Q: What does LAK + Landauer transport give for the Ta-decorated Σ5 (310)[001] symmetric tilt grain boundary in bcc W (substitutional solute on the W site, 6.3 atoms nm⁻²) (remark: the same calculation in r2SCAN missed its lab check on pure metals' clean boundaries; may not be converged)?
A: The specific resistance added to the clean boundary's is 0.36 fΩ m², the specific resistance is 1.65 fΩ m², the mean electron reflection probability is 55.8 % and the Landauer conductance per area is 0.3385 ×10¹⁵ S/m².